Simulation summary

| Crystal | Symmetry | System | Method | Result |
|---|---|---|---|---|
| Mg2K2AsP | P4mm | K monovacancy, Wyckoff position 1a (0, 0, 0) | r2SCAN+rVV10 with HSE06 band edges | transition level above valence band (0/-1) 0.15 eV; transition level below conduction band (0/-1) 2.12 eV |
| Bi6ZnO15P2 | C2 | H interstitial defect | DD-RSH-CAM | transition level above valence band (+1/-1) 4.02 eV; transition level below conduction band (+1/-1) 0.96 eV |